crystal	symmetry	system	method	shear modulus μ [GPa]	Young's modulus [GPa]	observed
sodium indium telluride (NaIn$_{5}$Te$_{6}$)	P-3m1	-	r²SCAN+rVV10	19	51	-
CoAsS	Pmn2$_{1}$	-	r²SCAN+rVV10	113	269	-
ordered RbBaSb$_{0.5}$P$_{0.5}$	Cmm2	-	r²SCAN+rVV10	6	15	-
γ-FeO(OH)	Cmc21	-	r²SCAN+U+rVV10	51	132	-
Fe5TiO9	Cc	-	r2SCAN	82	217	-
lead manganese oxide (Pb$_{2}$MnO$_{4}$)	P-42$_{1}$c	-	r²SCAN+U	34	87	-
PbSbTe	P3m1	-	r²SCAN+rVV10	22	54	-
intermetallic GdFeNi$_{4}$	Cmmm	-	r2SCAN	73	188	-
barium indium telluride (BaIn$_{4}$Te$_{7}$)	P4/mbm	-	r²SCAN+rVV10	19	46	-
LiCr(SeO3)2	P3	-	r²SCAN+U	42	100	-
Cu$_{4}$Si$_{3}$O$_{8}$	R-3m	-	r²SCAN+U	89	231	-
BaPo	P6$_{3}$/mmc	-	r²SCAN+rVV10	16	40	-
cobalt beryllium silicide (Co$_{3}$BeSi$_{4}$)	C2/m	-	PBEsol	84	221	-
eta-Mn3N2	I4/mmm	-	r2SCAN	93	229	-
potassium iron platinum oxide (KFePtO$_{4}$)	Pnma	-	r²SCAN+U	37	91	-
barium aluminum tin telluride (Ba$_{2}$Al$_{6}$SnTe$_{12}$)	P4/n	-	r2SCAN	14	35	-
Al$_{4}$Ga$_{4}$Fe$_{16}$MnV$_{7}$	I4/mmm	-	r2SCAN	156	385	-
CoTaO4	P21/c	-	r²SCAN+rVV10	120	308	-
thallium barium tin telluride (Tl$_{2}$BaSnTe$_{4}$)	P-42$_{1}$c	-	r²SCAN+rVV10	11	28	-
C$_{2}$H$_{2}$B$_{3}$N$_{3}$	R3m	-	r²SCAN+rVV10	90	219	-
Li4Ta2O7	P-1	-	r2SCAN	52	132	-
LaYTi2O5S2	I4mm	-	r2SCAN	63	162	-
Co5Be3GeSi	R3m	-	r2SCAN	145	360	-
GeO$_{2}$	I4/m	spin-unpolarized	r²SCAN+U	61.6	162	GeO2 (amorphous): Young's modulus 43 GPa; GeO2 (rutile structure, P42/mnm): shear modulus 150.8 GPa (298 K, isotropic average)